Q: What does r2SCAN give for a single extra Ni atom in B- and P-containing silicate glass (BPSG) with 3 B and 2 P per 14 Si (charge state q = +1, lowest-energy site per supercell, averaged over supercells) (remark: this method missed its lab check; the glass is a bond-switching model)?
A: The distance from Ni to its nearest neighbor is 1.91 angstrom.

Q: What does PBEsol give for Ni on W's site at the ⟨100⟩ edge dislocation in W (Im-3m) (Burgers vector ⟨100⟩, line along ⟨011⟩, glide plane (011), one defect per 8.9 Å of line)?
A: The distance between Ni and its closest neighboring atom at the core is 2.49 angstrom, the Loewdin partial charge of the nickel atom at the dislocation core is 0.46 e, the core-centre distance of the minimum-energy site is 1.8 angstrom and the percentage excess in Voronoi volume at its preferred site in the pristine core is -5.7 %.

Q: What does r2SCAN give for an extra Ni atom in amorphous As2Se3 (charge +1, mean over cells' lowest sites) (remark: this method missed its lab check; a learned potential made the glass; the guest binds to a flaw of the glass in some cells)?
A: The distance from Ni to its nearest neighbor is 2.33 angstrom.

Q: What does PBEsol give for Cu-site Ni impurity at the 60° dislocation (b = 1/2⟨110⟩) in cubic Cu (Fm-3m) (Burgers vector b = 1/2⟨110⟩, ξ = ⟨110⟩, glide on (111), linear defect density of 1 per 7.6 Å)?
A: The distance between Ni and its closest neighboring atom at the core is 2.43 angstrom, the Loewdin partial charge of the nickel atom at the dislocation core is 0.00 e, the core-centre distance of the minimum-energy site is 4.0 angstrom and the percentage excess in Voronoi volume at its preferred site in the pristine core is -2.7 %.